When cobalt impurity at the CSL Σ3 (112)[1-10] symmetric tilt boundary in face-centred cubic copper (Cu-site substitution, d = 1.1 Å from the GB plane, GB area per solute 0.63 nm²) is calculated with r²SCAN (remark: this method missed its lab check), the segregation energy from a substitutional site in bulk Cu (negative if bound) is 0.06 eV.
When Mg at the Cu/TiN coincidence phase boundary with (111) planes facing each other and N-terminated TiN (solute on an Cu site, 0.5 Å from the interface, 0.66 nm²/solute, 4:3 matched surface cells, rotated 30°, TiN strained by -2.4%/-2.4%) is calculated with r²SCAN (remark: not checked against measurements; an idealized interface, with no sites tried inside the TiN; the two sides sheared, so it depends on the coverage), the segregation energy from a substitutional site in bulk Cu (negative if bound) is -1.10 eV.
When Ga at the coincidence interface of Cu(111) with Ru(0001) (substituting for Cu 3.2 Å from the interface plane, one solute atom per 0.72 nm², matched at 13:12 surface cells, rotated by 16.1°, Ru strained by -2.7% and -2.7%) is calculated with r²SCAN (remark: not checked against measurements; an idealized interface, with no sites tried inside the Ru), the segregation energy from a substitutional site in bulk Cu (negative if bound) is -0.02 eV.
We ran r²SCAN on P at the coincidence interface of Cu(111) with O-terminated α-quartz SiO2(0001) (substituting on the most open Cu site, one solute atom per 0.66 nm², matched at 4:1 surface cells, rotated by 0°, SiO2 strained by 2.8% and 2.8%) (remark: not checked against measurements; an idealized interface, with no sites tried inside the SiO2) and found that its segregation energy from a substitutional site in bulk Cu (negative if bound) is -0.99 eV.